Formula & Symmetry & Method & Remark & Result & experiment \\
\hline
Ra$_{2}$SrUO$_{6}$ & I4/m & HSE & - & calculated bandgap 4.2 eV & - \\
AgNiMoF6 & R3 & r²SCAN+U & - & maximum magnetic moment on an individual atom 1.77 Bohr magnetons; J$_{s}$ 0.47 T; energy advantage of parallel spin alignment over the best alternative arrangement 2 meV per magnetic atom & - \\
Ge$_{5}$As$_{2}$Te & C2/m & HSE & - & calculated bandgap 0.2 eV & - \\
MnAsTe & P2$_{1}$/c & r²SCAN & - & heat of formation -0.3 eV per atom & - \\
Eu$_{2}$InC & Cmcm & r²SCAN & - & volume per atom 24 Å³/atom & - \\
TiSnO$_{3}$ & R3m & r²SCAN+rVV10 & - & volume per atom 12 Å³/atom & - \\
Ac$_{2}$CuIn & P4/mmm & r²SCAN & - & heat of formation -0.3 eV per atom & - \\
Rb$_{2}$FeTiO$_{4}$ & Cmc2$_{1}$ & r²SCAN+U & - & volume per atom 19 Å³/atom & - \\
YMg2Rh4Bi & P4/mmm & r²SCAN & - & volume per atom 17 Å³/atom & - \\
CuC$_{2}$O$_{4}$·2H$_{2}$O & C2/m & r²SCAN+rVV10 & - & heat of formation -1.1 eV per atom & - \\
LaCuCdAs$_{2}$ & P3m1 & HSE & - & volume per atom 23 Å³/atom & - \\
Li$_{2}$GeTeO$_{6}$ & R3 & DD-r²SCANH with spin-orbit coupling & - & DD-r2SCANH minimum direct gap minus fundamental gap 0.20 eV & - \\
K$_{2}$W$_{3}$Mo$_{3}$Se$_{6}$ & Pm & r²SCAN+rVV10 & - & magnetic moment 0.0 μB/atom & - \\
SrLa$_{2}$I$_{6}$ & Fmmm & r²SCAN+rVV10 & the magnetic order is undecided & maximum magnetic moment on an individual atom 0.32 Bohr magnetons; J$_{s}$ 0.00 T; abs((N_↑ − N_↓)/(N_↑ + N_↓)) at E$_{F}$ 0.0 %; energy advantage of parallel spin alignment over the best alternative arrangement -2 meV per magnetic atom & - \\
Ir3Be4 & R-3 & r²SCAN & - & magnetic moment 0.0 μB/atom & - \\
BaSn$_{2}$ & P6$_{3}$mc & r²SCAN & - & heat of formation -0.6 eV per atom & - \\
GdIr$_{3}$Si$_{2}$ & P6/mmm & r²SCAN & - & volume per atom 16 Å³/atom & - \\
LuBiO$_{2}$Cl$_{2}$ & P4/nmm & r²SCAN+rVV10 & - & D$_{calc}$ 7.85 g cm⁻³; cohesion energy 5.03 eV per atom & - \\
Li$_{11}$P$_{2}$S$_{9}$Cl$_{3}$ & P1 & r²SCAN+rVV10 & - & heat of formation -1.4 eV per atom & - \\
La$_{2}$CuTiO$_{6}$ & P2$_{1}$/m & r²SCAN & - & magnetic moment 0.0 μB/atom & - \\
K$_{2}$AgTeI & R$\bar{3}$m & r²SCAN+rVV10 & - & volume per atom 36 Å³/atom & - \\
Li$_{5}$OCl$_{3}$ & P4/mmm & r²SCAN & - & shear modulus G 27.9 GPa; Young's modulus 68 GPa & - \\
TlGaSe$_{2}$ & I4/mcm & r²SCAN & - & D$_{calc}$ 6.72 g cm⁻³; decomposition energy ΔE$_{d}$ (compound minus competing phases) 13 meV per atom; cohesion energy 3.18 eV per atom & density = 6.72 g/cm³ (TlSe type, high-pressure form II, directly measured density) \\
thiospinel Co$_{2}$MnS$_{4}$ & - & GGA-PBE & - & D$_{calc}$ 4.54 g cm⁻³; cohesion energy 4.23 eV per atom & - \\